Relaxed structures from a DFT study of Cu at the coincidence interface of Ir(111) with bcc Ta(110)

They can include metastable forms and reference structures, such as a clean host or a free molecule. Learned potentials proposed many of the starting structures, and made any amorphous part.

A periodic cell (CuIr71Ta40), relaxed in r2SCAN with the first 22 atoms held:
112
Lattice="-4.078 7.0634 0 -6.7967 -7.0634 0 -0.947 -0.6161 22.7645" pbc="T T T"
Ta -8.378 -6.227 19.543
Ta -6.576 -2.019 19.515
Ta -7.019 0.836 19.543
Ta -5.216 5.044 19.515
Ta -5.884 -4.932 19.557
Ta -8.95 -3.5 19.553
Ta -9.434 -0.747 19.55
Ta -3.997 -0.747 19.55
Ta -4.524 2.131 19.557
Ta -7.591 3.563 19.553
Ir -7.077 -4.745 21.827
Ir -8.327 -2.372 21.829
Ir -5.56 -2.445 21.777
Ir -2.89 -2.372 21.829
Ir -2.92 2.25 21.818
Ir -8.357 2.25 21.818
Ir -5.717 2.318 21.827
Ir -4.201 4.618 21.777
Ir -7.022 -0.145 21.869
Ir -1.585 -0.145 21.869
Ir -9.772 0.006 21.919
Ir -4.335 0.006 21.919
Ir -7.434 -4.968 1.341
Ir -8.763 -2.614 1.337
Ir -6.065 -2.586 1.324
Ir -10.14 -0.255 1.339
Ir -4.704 -0.26 1.337
Ir -6.076 2.095 1.341
Ir -4.695 4.483 1.312
Ir -3.32 -2.609 1.358
Ir -7.455 -0.218 1.356
Ir -2.016 -0.218 1.355
Ir -8.809 2.148 1.359
Ir -3.373 2.148 1.362
Ir -6.076 -5.738 3.554
Ir -7.418 -3.382 3.553
Ir -4.71 -3.37 3.556
Ir -8.791 -1.034 3.553
Ir -6.073 -1.024 3.553
Ir -3.353 -1.029 3.554
Ir -7.436 1.331 3.555
Ir -4.714 1.326 3.552
Ir -2.002 1.333 3.556
Ir -6.06 3.68 3.555
Ir -3.349 3.694 3.554
Ir -4.714 6.038 3.552
Ir -8.79 -4.164 5.764
Ir -6.071 -4.175 5.764
Ir -10.151 -1.817 5.772
Ir -7.428 -1.816 5.771
Ir -4.708 -1.808 5.768
Ir -1.993 -1.814 5.772
Ir -8.794 0.527 5.764
Ir -6.071 0.547 5.772
Ir -3.36 0.537 5.769
Ir -0.658 0.547 5.777
Ir -7.426 2.902 5.766
Ir -4.707 2.892 5.758
Cu -3.327 2.049 7.949
Ir -7.413 -4.938 7.98
Ir -8.799 -2.592 7.973
Ir -6.05 -2.618 7.96
Ir -3.361 -2.586 7.976
Ir -7.444 -0.266 8.007
Ir -1.999 -0.273 8.007
Ir -10.181 -0.229 7.982
Ir -4.74 -0.228 7.976
Ir -8.771 2.072 7.956
Ir -6.082 2.108 7.974
Ir -4.688 4.438 7.954
Ir -3.312 3.531 10.146
Ir -4.671 -3.466 10.171
Ir -7.432 -3.335 10.192
Ir -6.048 3.73 10.183
Ir -4.733 5.969 10.246
Ir -6.066 -5.72 10.259
Ir -6.108 -1.098 10.253
Ir -8.878 -1.032 10.271
Ir -3.437 -1.02 10.261
Ir -7.354 1.268 10.29
Ir -4.707 1.34 10.26
Ir -1.899 1.266 10.315
Ta -7.417 -4.234 12.546
Ta -5 -2.657 12.528
Ta -2.431 -1.398 12.546
Ta -10.958 0.102 12.521
Ta -5.508 0.105 12.518
Ta -8.564 1.527 12.534
Ta -3.124 1.528 12.532
Ta -6.058 2.825 12.538
Ta -3.634 4.407 12.484
Ta -7.864 -1.387 12.552
Ta -5.926 -4.88 14.891
Ta -8.928 -3.455 14.85
Ta -6.465 -2.056 14.889
Ta -9.449 -0.638 14.885
Ta -4.009 -0.636 14.888
Ta -7.024 0.782 14.892
Ta -1.587 0.782 14.892
Ta -4.567 2.189 14.882
Ta -7.563 3.605 14.858
Ta -5.104 5.01 14.882
Ta -7.416 -4.186 17.194
Ta -4.995 -2.764 17.181
Ta -7.98 -1.347 17.185
Ta -2.541 -1.347 17.184
Ta -10.955 0.053 17.219
Ta -5.518 0.054 17.221
Ta -8.516 1.476 17.196
Ta -3.079 1.476 17.192
Ta -6.056 2.878 17.191
Ta -3.637 4.299 17.177

A periodic cell (CuIr71Ta40), relaxed in r2SCAN with the first 22 atoms held:
112
Lattice="-4.078 7.0634 0 -6.7967 -7.0634 0 -0.947 -0.6161 22.7645" pbc="T T T"
Ta -8.378 -6.227 19.543
Ta -6.576 -2.019 19.515
Ta -7.019 0.836 19.543
Ta -5.216 5.044 19.515
Ta -5.884 -4.932 19.557
Ta -8.95 -3.5 19.553
Ta -9.434 -0.747 19.55
Ta -3.997 -0.747 19.55
Ta -4.524 2.131 19.557
Ta -7.591 3.563 19.553
Ir -7.077 -4.745 21.827
Ir -8.327 -2.372 21.829
Ir -5.56 -2.445 21.777
Ir -2.89 -2.372 21.829
Ir -2.92 2.25 21.818
Ir -8.357 2.25 21.818
Ir -5.717 2.318 21.827
Ir -4.201 4.618 21.777
Ir -7.022 -0.145 21.869
Ir -1.585 -0.145 21.869
Ir -9.772 0.006 21.919
Ir -4.335 0.006 21.919
Ir -7.425 -4.965 1.343
Ir -8.75 -2.611 1.336
Ir -6.045 -2.578 1.313
Ir -3.314 -2.611 1.338
Ir -10.133 -0.256 1.338
Ir -6.067 2.096 1.341
Ir -4.687 4.484 1.316
Ir -7.453 -0.221 1.363
Ir -4.687 -0.248 1.358
Ir -2.005 -0.217 1.356
Ir -8.799 2.152 1.36
Ir -3.362 2.152 1.358
Ir -6.061 -5.736 3.552
Ir -7.405 -3.379 3.553
Ir -4.691 -3.365 3.556
Ir -8.773 -1.029 3.554
Ir -6.059 -1.024 3.551
Ir -3.336 -1.033 3.558
Ir -7.421 1.338 3.555
Ir -4.7 1.33 3.554
Ir -1.983 1.336 3.557
Ir -6.041 3.685 3.552
Ir -3.333 3.7 3.555
Ir -4.698 6.039 3.553
Ir -7.422 -6.529 5.777
Ir -8.776 -4.16 5.774
Ir -6.045 -4.17 5.762
Ir -10.129 -1.807 5.767
Ir -7.412 -1.811 5.767
Ir -4.687 -1.801 5.768
Ir -1.967 -1.814 5.77
Ir -8.772 0.53 5.766
Ir -6.059 0.546 5.77
Ir -3.337 0.532 5.768
Ir -7.394 2.905 5.772
Ir -4.687 2.897 5.764
Cu -4.654 4.458 7.939
Ir -7.41 -4.932 7.984
Ir -8.746 -2.576 7.978
Ir -6.02 -2.618 7.96
Ir -3.351 -2.591 7.976
Ir -10.155 -0.224 7.975
Ir -7.422 -0.245 8.001
Ir -4.715 -0.219 7.974
Ir -1.992 -0.242 7.997
Ir -8.751 2.078 7.962
Ir -6.043 2.143 7.978
Ir -3.306 2.074 7.964
Ir -3.284 3.621 10.146
Ir -4.625 -3.462 10.177
Ir -7.372 -3.316 10.216
Ir -6.082 -1.075 10.241
Ir -5.979 3.762 10.193
Ir -4.712 5.967 10.224
Ir -6.058 -5.699 10.261
Ir -8.858 -1.015 10.27
Ir -3.401 -1.011 10.255
Ir -7.339 1.285 10.283
Ir -1.892 1.29 10.286
Ir -4.696 1.371 10.252
Ta -7.462 -4.287 12.541
Ta -5.056 -2.698 12.527
Ta -10.993 0.048 12.509
Ta -5.548 0.071 12.521
Ta -8.605 1.474 12.527
Ta -3.158 1.48 12.524
Ta -6.136 2.793 12.518
Ta -3.711 4.349 12.509
Ta -7.905 -1.436 12.556
Ta -2.48 -1.425 12.556
Ta -5.955 -4.91 14.887
Ta -8.96 -3.49 14.853
Ta -6.495 -2.085 14.889
Ta -9.478 -0.666 14.884
Ta -4.041 -0.663 14.891
Ta -7.057 0.755 14.883
Ta -1.616 0.753 14.884
Ta -4.599 2.157 14.877
Ta -7.6 3.577 14.862
Ta -5.135 4.977 14.88
Ta -7.432 -4.201 17.193
Ta -5.011 -2.779 17.18
Ta -7.995 -1.363 17.186
Ta -2.555 -1.361 17.186
Ta -10.968 0.04 17.217
Ta -5.531 0.043 17.218
Ta -8.53 1.462 17.191
Ta -3.093 1.462 17.191
Ta -6.071 2.864 17.192
Ta -3.652 4.282 17.176

A periodic cell (CuIr71Ta40), relaxed in r2SCAN with the first 22 atoms held:
112
Lattice="-4.078 7.0634 0 -6.7967 -7.0634 0 -0.947 -0.6161 22.7645" pbc="T T T"
Ta -8.378 -6.227 19.543
Ta -6.576 -2.019 19.515
Ta -7.019 0.836 19.543
Ta -5.216 5.044 19.515
Ta -5.884 -4.932 19.557
Ta -8.95 -3.5 19.553
Ta -9.434 -0.747 19.55
Ta -3.997 -0.747 19.55
Ta -4.524 2.131 19.557
Ta -7.591 3.563 19.553
Ir -7.077 -4.745 21.827
Ir -8.327 -2.372 21.829
Ir -5.56 -2.445 21.777
Ir -2.89 -2.372 21.829
Ir -2.92 2.25 21.818
Ir -8.357 2.25 21.818
Ir -5.717 2.318 21.827
Ir -4.201 4.618 21.777
Ir -7.022 -0.145 21.869
Ir -1.585 -0.145 21.869
Ir -9.772 0.006 21.919
Ir -4.335 0.006 21.919
Ir -7.436 -4.957 1.346
Ir -8.759 -2.602 1.336
Ir -6.056 -2.571 1.312
Ir -3.33 -2.606 1.346
Ir -10.138 -0.245 1.337
Ir -4.701 -0.244 1.34
Ir -6.076 2.105 1.344
Ir -4.692 4.495 1.331
Ir -7.454 -0.209 1.356
Ir -2.018 -0.209 1.355
Ir -8.809 2.158 1.356
Ir -3.373 2.159 1.357
Ir -6.077 -5.722 3.552
Ir -7.418 -3.367 3.551
Ir -4.705 -3.35 3.554
Ir -8.788 -1.016 3.552
Ir -6.074 -1.011 3.552
Ir -3.351 -1.014 3.553
Ir -7.438 1.348 3.558
Ir -4.715 1.342 3.554
Ir -1.998 1.349 3.556
Ir -6.06 3.697 3.551
Ir -3.346 3.712 3.554
Ir -4.714 6.056 3.554
Ir -7.441 -6.495 5.769
Ir -6.066 -4.151 5.757
Ir -8.782 -4.149 5.767
Ir -10.149 -1.786 5.768
Ir -7.428 -1.803 5.775
Ir -4.711 -1.788 5.769
Ir -1.986 -1.794 5.771
Ir -8.802 0.553 5.772
Ir -6.08 0.562 5.769
Ir -3.345 0.555 5.768
Ir -7.43 2.92 5.762
Ir -4.699 2.917 5.76
Cu -7.419 -4.906 7.974
Ir -6.051 -2.6 7.962
Ir -3.359 -2.555 7.977
Ir -8.792 -2.549 7.975
Ir -10.176 -0.204 7.977
Ir -7.45 -0.232 8.01
Ir -4.74 -0.212 7.983
Ir -2.009 -0.227 8.002
Ir -8.754 2.111 7.956
Ir -3.347 2.089 7.959
Ir -6.063 2.153 7.969
Ir -4.68 4.47 7.958
Ir -4.677 -3.422 10.148
Ir -3.3 3.639 10.141
Ir -7.427 -3.276 10.237
Ir -6.128 -1.041 10.242
Ir -7.374 1.331 10.247
Ir -1.921 1.358 10.241
Ir -6.06 3.792 10.212
Ir -4.762 6.035 10.228
Ir -6.104 -5.647 10.28
Ir -8.885 -0.957 10.311
Ir -3.45 -0.969 10.309
Ir -4.733 1.396 10.272
Ta -7.433 -4.306 12.538
Ta -5.028 -2.712 12.529
Ta -10.945 0.026 12.528
Ta -5.511 0.038 12.525
Ta -8.584 1.467 12.515
Ta -3.133 1.463 12.503
Ta -6.083 2.761 12.529
Ta -3.673 4.343 12.52
Ta -7.886 -1.448 12.565
Ta -2.449 -1.446 12.566
Ta -5.936 -4.921 14.887
Ta -8.941 -3.507 14.852
Ta -6.476 -2.098 14.889
Ta -9.46 -0.68 14.898
Ta -4.024 -0.677 14.898
Ta -7.042 0.742 14.878
Ta -1.603 0.739 14.877
Ta -4.583 2.14 14.884
Ta -7.58 3.561 14.856
Ta -5.115 4.965 14.888
Ta -7.424 -4.207 17.192
Ta -5.003 -2.787 17.181
Ta -7.987 -1.369 17.187
Ta -2.549 -1.368 17.188
Ta -10.961 0.037 17.219
Ta -5.524 0.036 17.219
Ta -8.523 1.454 17.193
Ta -3.086 1.456 17.192
Ta -6.064 2.857 17.191
Ta -3.642 4.275 17.179

A periodic cell (CuIr71Ta40), relaxed in r2SCAN with the first 22 atoms held:
112
Lattice="-4.078 7.0634 0 -6.7967 -7.0634 0 -0.947 -0.6161 22.7645" pbc="T T T"
Ta -8.378 -6.227 19.543
Ta -6.576 -2.019 19.515
Ta -7.019 0.836 19.543
Ta -5.216 5.044 19.515
Ta -5.884 -4.932 19.557
Ta -8.95 -3.5 19.553
Ta -9.434 -0.747 19.55
Ta -3.997 -0.747 19.55
Ta -4.524 2.131 19.557
Ta -7.591 3.563 19.553
Ir -7.077 -4.745 21.827
Ir -8.327 -2.372 21.829
Ir -5.56 -2.445 21.777
Ir -2.89 -2.372 21.829
Ir -2.92 2.25 21.818
Ir -8.357 2.25 21.818
Ir -5.717 2.318 21.827
Ir -4.201 4.618 21.777
Ir -7.022 -0.145 21.869
Ir -1.585 -0.145 21.869
Ir -9.772 0.006 21.919
Ir -4.335 0.006 21.919
Ir -8.764 -2.606 1.338
Ir -6.06 -2.576 1.312
Ir -3.326 -2.606 1.335
Ir -10.142 -0.251 1.34
Ir -4.705 -0.25 1.341
Ir -6.077 2.101 1.342
Ir -4.699 4.488 1.313
Ir -7.444 -4.965 1.351
Ir -7.458 -0.213 1.354
Ir -2.018 -0.214 1.352
Ir -8.806 2.156 1.376
Ir -3.376 2.155 1.358
Ir -6.076 -1.015 3.55
Ir -3.358 -1.023 3.547
Ir -6.064 3.69 3.548
Ir -6.081 -5.731 3.555
Ir -7.424 -3.37 3.551
Ir -4.713 -3.354 3.558
Ir -8.793 -1.022 3.553
Ir -7.443 1.341 3.556
Ir -4.722 1.333 3.554
Ir -2.003 1.342 3.557
Ir -3.355 3.703 3.555
Ir -4.718 6.046 3.551
Ir -8.791 -4.153 5.764
Ir -6.068 -4.161 5.765
Ir -10.155 -1.795 5.765
Ir -7.423 -1.794 5.771
Ir -4.718 -1.788 5.763
Ir -2.006 -1.798 5.769
Ir -8.795 0.544 5.766
Ir -6.082 0.547 5.775
Ir -3.363 0.54 5.756
Ir -0.656 0.555 5.768
Ir -7.434 2.91 5.769
Ir -4.714 2.892 5.77
Ir -7.434 -4.914 7.971
Ir -8.809 -2.577 7.971
Ir -6.059 -2.594 7.96
Ir -3.372 -2.565 7.969
Ir -7.472 -0.255 8.007
Ir -10.186 -0.211 7.982
Cu -4.763 -0.207 8
Ir -2.003 -0.233 7.991
Ir -8.77 2.092 7.959
Ir -3.351 2.079 7.957
Ir -6.076 2.156 7.969
Ir -4.7 4.461 7.964
Ir -4.696 -3.418 10.142
Ir -3.337 3.633 10.149
Ir -7.45 -3.29 10.203
Ir -7.378 1.313 10.236
Ir -1.965 1.312 10.238
Ir -6.085 3.784 10.208
Ir -4.782 6.004 10.248
Ir -6.11 -5.677 10.267
Ir -6.149 -1.062 10.28
Ir -8.905 -0.982 10.315
Ir -3.495 -0.962 10.296
Ir -4.752 1.394 10.301
Ta -7.425 -4.29 12.529
Ta -5.011 -2.711 12.532
Ta -2.447 -1.423 12.537
Ta -10.935 0.044 12.526
Ta -5.49 0.044 12.535
Ta -8.566 1.482 12.515
Ta -3.129 1.492 12.526
Ta -6.065 2.776 12.53
Ta -3.657 4.364 12.529
Ta -7.871 -1.432 12.565
Ta -5.931 -4.913 14.884
Ta -8.927 -3.491 14.855
Ta -6.464 -2.088 14.89
Ta -9.451 -0.67 14.897
Ta -4.009 -0.671 14.9
Ta -1.593 0.749 14.882
Ta -7.031 0.752 14.884
Ta -4.572 2.155 14.884
Ta -7.567 3.572 14.855
Ta -5.108 4.977 14.891
Ta -7.418 -4.201 17.192
Ta -4.996 -2.782 17.18
Ta -7.981 -1.364 17.186
Ta -2.542 -1.363 17.187
Ta -10.956 0.042 17.218
Ta -5.519 0.042 17.221
Ta -8.517 1.458 17.193
Ta -3.081 1.46 17.193
Ta -6.06 2.863 17.192
Ta -3.638 4.281 17.18

A periodic cell (CuIr71Ta40), relaxed in r2SCAN with the first 22 atoms held:
112
Lattice="-4.078 7.0634 0 -6.7967 -7.0634 0 -0.947 -0.6161 22.7645" pbc="T T T"
Ta -8.378 -6.227 19.543
Ta -6.576 -2.019 19.515
Ta -7.019 0.836 19.543
Ta -5.216 5.044 19.515
Ta -5.884 -4.932 19.557
Ta -8.95 -3.5 19.553
Ta -9.434 -0.747 19.55
Ta -3.997 -0.747 19.55
Ta -4.524 2.131 19.557
Ta -7.591 3.563 19.553
Ir -7.077 -4.745 21.827
Ir -8.327 -2.372 21.829
Ir -5.56 -2.445 21.777
Ir -2.89 -2.372 21.829
Ir -2.92 2.25 21.818
Ir -8.357 2.25 21.818
Ir -5.717 2.318 21.827
Ir -4.201 4.618 21.777
Ir -7.022 -0.145 21.869
Ir -1.585 -0.145 21.869
Ir -9.772 0.006 21.919
Ir -4.335 0.006 21.919
Ir -7.435 -4.96 1.341
Ir -8.762 -2.606 1.341
Ir -6.056 -2.575 1.311
Ir -3.325 -2.606 1.337
Ir -10.138 -0.25 1.339
Ir -4.708 -0.254 1.345
Ir -6.077 2.103 1.343
Ir -4.698 4.488 1.312
Ir -7.454 -0.213 1.355
Ir -2.011 -0.21 1.37
Ir -8.81 2.155 1.359
Ir -3.373 2.154 1.358
Ir -7.422 -3.372 3.549
Ir -3.356 -1.026 3.55
Ir -6.061 3.691 3.55
Ir -6.076 -5.727 3.554
Ir -4.71 -3.359 3.557
Ir -8.792 -1.024 3.554
Ir -6.075 -1.016 3.556
Ir -7.44 1.34 3.558
Ir -4.718 1.337 3.554
Ir -2.003 1.341 3.559
Ir -3.347 3.706 3.553
Ir -4.715 6.045 3.554
Ir -7.445 -6.509 5.771
Ir -8.789 -4.151 5.764
Ir -6.074 -4.155 5.769
Ir -10.152 -1.799 5.765
Ir -7.431 -1.806 5.766
Ir -4.719 -1.796 5.768
Ir -1.989 -1.797 5.765
Ir -8.797 0.527 5.776
Ir -3.356 0.539 5.768
Ir -6.086 0.552 5.771
Ir -7.428 2.91 5.766
Ir -4.697 2.909 5.764
Ir -7.429 -4.918 7.965
Ir -6.026 -2.597 7.966
Ir -3.357 -2.566 7.978
Cu -8.796 -2.542 7.953
Ir -10.183 -0.195 7.98
Ir -7.452 -0.241 8.009
Ir -4.743 -0.209 7.98
Ir -2.004 -0.238 8.001
Ir -8.774 2.094 7.968
Ir -6.066 2.137 7.976
Ir -3.343 2.094 7.956
Ir -4.704 4.453 7.957
Ir -3.29 3.661 10.122
Ir -4.677 -3.434 10.171
Ir -7.476 -3.269 10.187
Ir -7.378 1.329 10.25
Ir -1.942 1.335 10.231
Ir -6.07 3.78 10.222
Ir -4.757 6.005 10.236
Ir -6.095 -5.67 10.267
Ir -6.138 -1.062 10.25
Ir -8.894 -0.98 10.328
Ir -3.454 -0.982 10.302
Ir -4.735 1.391 10.271
Ta -7.406 -4.284 12.503
Ta -5.003 -2.696 12.538
Ta -10.931 0.039 12.522
Ta -5.491 0.05 12.525
Ta -8.569 1.489 12.524
Ta -3.118 1.485 12.519
Ta -6.072 2.773 12.537
Ta -3.659 4.348 12.508
Ta -7.875 -1.426 12.572
Ta -2.437 -1.426 12.563
Ta -8.922 -3.493 14.841
Ta -5.932 -4.907 14.883
Ta -6.465 -2.085 14.89
Ta -9.451 -0.666 14.896
Ta -4.011 -0.668 14.899
Ta -1.589 0.749 14.877
Ta -7.027 0.752 14.884
Ta -4.564 2.152 14.882
Ta -7.566 3.571 14.861
Ta -5.1 4.975 14.882
Ta -7.419 -4.201 17.19
Ta -4.997 -2.782 17.182
Ta -7.982 -1.364 17.184
Ta -2.542 -1.363 17.187
Ta -10.955 0.042 17.218
Ta -5.518 0.043 17.221
Ta -8.518 1.461 17.193
Ta -3.078 1.46 17.192
Ta -6.058 2.863 17.192
Ta -3.636 4.281 17.176

A periodic cell (CuIr71Ta40), relaxed in r2SCAN with the first 22 atoms held:
112
Lattice="-4.078 7.0634 0 -6.7967 -7.0634 0 -0.947 -0.6161 22.7645" pbc="T T T"
Ta -8.378 -6.227 19.543
Ta -6.576 -2.019 19.515
Ta -7.019 0.836 19.543
Ta -5.216 5.044 19.515
Ta -5.884 -4.932 19.557
Ta -8.95 -3.5 19.553
Ta -9.434 -0.747 19.55
Ta -3.997 -0.747 19.55
Ta -4.524 2.131 19.557
Ta -7.591 3.563 19.553
Ir -7.077 -4.745 21.827
Ir -8.327 -2.372 21.829
Ir -5.56 -2.445 21.777
Ir -2.89 -2.372 21.829
Ir -2.92 2.25 21.818
Ir -8.357 2.25 21.818
Ir -5.717 2.318 21.827
Ir -4.201 4.618 21.777
Ir -7.022 -0.145 21.869
Ir -1.585 -0.145 21.869
Ir -9.772 0.006 21.919
Ir -4.335 0.006 21.919
Ir -8.759 -2.611 1.337
Ir -6.052 -2.577 1.311
Ir -3.321 -2.609 1.338
Ir -10.138 -0.254 1.337
Ir -4.698 -0.254 1.337
Ir -6.075 2.098 1.341
Ir -4.695 4.487 1.314
Ir -7.427 -4.959 1.36
Ir -7.452 -0.217 1.356
Ir -2.013 -0.217 1.355
Ir -3.375 2.148 1.366
Ir -8.806 2.152 1.357
Ir -6.072 -1.021 3.549
Ir -6.071 -5.737 3.557
Ir -7.416 -3.374 3.554
Ir -4.704 -3.364 3.553
Ir -8.785 -1.028 3.551
Ir -3.351 -1.028 3.553
Ir -7.434 1.335 3.554
Ir -4.711 1.331 3.552
Ir -1.997 1.335 3.558
Ir -6.058 3.684 3.551
Ir -3.345 3.702 3.556
Ir -4.71 6.042 3.552
Ir -7.435 -6.512 5.769
Ir -8.778 -4.158 5.769
Ir -6.062 -4.168 5.765
Ir -10.135 -1.795 5.773
Ir -7.425 -1.801 5.77
Ir -4.719 -1.8 5.773
Ir -1.989 -1.809 5.765
Ir -8.784 0.53 5.766
Ir -6.078 0.546 5.759
Ir -3.357 0.532 5.761
Ir -7.425 2.892 5.775
Ir -4.701 2.896 5.764
Ir -7.418 -4.929 7.975
Ir -8.799 -2.571 7.978
Ir -6.038 -2.628 7.959
Ir -3.364 -2.581 7.984
Cu -7.442 -0.264 8.014
Ir -2.01 -0.253 8.001
Ir -10.192 -0.232 7.98
Ir -4.727 -0.213 7.971
Ir -8.763 2.078 7.957
Ir -6.064 2.126 7.972
Ir -3.329 2.087 7.956
Ir -4.686 4.443 7.96
Ir -6.078 -5.709 10.245
Ir -4.671 -3.461 10.166
Ir -7.429 -3.289 10.194
Ir -4.74 1.35 10.25
Ir -3.326 3.607 10.16
Ir -6.07 3.757 10.201
Ir -6.123 -1.071 10.257
Ir -8.896 -1.016 10.322
Ir -3.451 -1.019 10.291
Ir -7.375 1.259 10.278
Ir -1.93 1.294 10.261
Ir -4.761 5.984 10.25
Ta -7.426 -4.263 12.529
Ta -5.011 -2.672 12.527
Ta -10.944 0.082 12.523
Ta -5.487 0.073 12.531
Ta -8.568 1.514 12.526
Ta -3.126 1.514 12.52
Ta -6.069 2.792 12.531
Ta -3.649 4.392 12.524
Ta -7.861 -1.402 12.566
Ta -2.435 -1.409 12.56
Ta -5.931 -4.891 14.884
Ta -8.926 -3.471 14.85
Ta -6.464 -2.069 14.89
Ta -4.009 -0.651 14.897
Ta -9.452 -0.648 14.891
Ta -7.025 0.77 14.889
Ta -1.59 0.771 14.885
Ta -4.57 2.173 14.883
Ta -7.567 3.589 14.856
Ta -5.106 4.994 14.889
Ta -7.418 -4.192 17.192
Ta -4.996 -2.773 17.182
Ta -7.981 -1.353 17.185
Ta -2.542 -1.353 17.186
Ta -5.519 0.049 17.221
Ta -10.956 0.051 17.219
Ta -8.517 1.47 17.193
Ta -3.08 1.469 17.192
Ta -6.057 2.87 17.192
Ta -3.637 4.291 17.179

A periodic cell (CuIr71Ta40), relaxed in r2SCAN with the first 22 atoms held:
112
Lattice="-4.078 7.0634 0 -6.7967 -7.0634 0 -0.947 -0.6161 22.7645" pbc="T T T"
Ta -8.378 -6.227 19.543
Ta -6.576 -2.019 19.515
Ta -7.019 0.836 19.543
Ta -5.216 5.044 19.515
Ta -5.884 -4.932 19.557
Ta -8.95 -3.5 19.553
Ta -9.434 -0.747 19.55
Ta -3.997 -0.747 19.55
Ta -4.524 2.131 19.557
Ta -7.591 3.563 19.553
Ir -7.077 -4.745 21.827
Ir -8.327 -2.372 21.829
Ir -5.56 -2.445 21.777
Ir -2.89 -2.372 21.829
Ir -2.92 2.25 21.818
Ir -8.357 2.25 21.818
Ir -5.717 2.318 21.827
Ir -4.201 4.618 21.777
Ir -7.022 -0.145 21.869
Ir -1.585 -0.145 21.869
Ir -9.772 0.006 21.919
Ir -4.335 0.006 21.919
Ir -7.413 -4.969 1.341
Ir -8.739 -2.612 1.342
Ir -6.034 -2.581 1.313
Ir -3.299 -2.612 1.341
Ir -10.12 -0.258 1.339
Ir -4.681 -0.257 1.342
Ir -6.051 2.096 1.344
Ir -4.674 4.482 1.315
Ir -7.433 -0.219 1.357
Ir -1.997 -0.22 1.356
Ir -8.785 2.149 1.358
Ir -3.347 2.149 1.359
Ir -6.036 -5.739 3.548
Ir -7.378 -3.383 3.55
Ir -6.035 -1.026 3.549
Ir -4.677 6.037 3.55
Ir -4.668 -3.368 3.555
Ir -8.752 -1.034 3.556
Ir -3.313 -1.032 3.555
Ir -7.401 1.333 3.552
Ir -4.68 1.325 3.561
Ir -1.96 1.334 3.559
Ir -6.022 3.681 3.556
Ir -3.312 3.693 3.558
Ir -7.391 -6.524 5.764
Ir -8.737 -4.169 5.764
Ir -6.011 -4.179 5.767
Ir -10.094 -1.808 5.77
Ir -7.369 -1.818 5.765
Ir -4.653 -1.809 5.768
Ir -1.932 -1.816 5.779
Ir -8.742 0.528 5.767
Ir -6.029 0.544 5.764
Ir -3.303 0.531 5.763
Ir -7.379 2.895 5.774
Ir -4.659 2.891 5.774
Ir -7.371 -4.941 7.977
Ir -8.719 -2.606 7.961
Ir -5.969 -2.627 7.96
Ir -3.279 -2.59 7.989
Ir -7.366 -0.254 7.971
Ir -1.938 -0.252 8.001
Ir -10.116 -0.231 7.978
Ir -4.68 -0.223 7.974
Ir -8.717 2.063 7.984
Ir -6.015 2.123 7.995
Ir -3.278 2.08 7.98
Ir -4.595 4.439 7.976
Cu -8.817 -0.999 10.063
Ir -4.554 -3.471 10.203
Ir -7.307 -3.318 10.195
Ir -6.012 -1.081 10.213
Ir -3.352 -0.994 10.238
Ir -3.198 3.633 10.219
Ir -5.955 3.736 10.227
Ir -6.027 -5.701 10.291
Ir -7.335 1.224 10.341
Ir -4.672 1.348 10.275
Ir -1.852 1.289 10.296
Ir -4.693 5.982 10.271
Ta -8.032 -1.402 12.447
Ta -7.027 -6.957 12.53
Ta -7.597 -4.212 12.544
Ta -5.178 -2.709 12.52
Ta -5.667 0.063 12.534
Ta -3.222 1.443 12.531
Ta -8.67 1.503 12.55
Ta -3.813 4.342 12.54
Ta -2.56 -1.453 12.571
Ta -6.19 2.786 12.556
Ta -9.53 -0.655 14.849
Ta -6.026 -4.895 14.886
Ta -9.029 -3.472 14.875
Ta -3.589 -3.478 14.871
Ta -6.591 -2.064 14.854
Ta -4.107 -0.663 14.887
Ta -7.113 0.765 14.898
Ta -1.679 0.759 14.896
Ta -4.646 2.154 14.898
Ta -5.197 4.987 14.9
Ta -7.463 -4.194 17.194
Ta -5.05 -2.775 17.171
Ta -8.025 -1.353 17.179
Ta -2.588 -1.364 17.195
Ta -10.993 0.046 17.215
Ta -5.56 0.043 17.216
Ta -8.559 1.47 17.192
Ta -3.118 1.46 17.198
Ta -6.099 2.864 17.202
Ta -3.678 4.288 17.18
